Calculated properties

1. V7TiGd7SiO32 (Fmm2, No. 42): HSE06 hybrid DFT volume 13.3 Å3/atom
2. Ca13Bi3Se4I9 (R3): r2SCAN meta-GGA volume 34.8 Å3/atom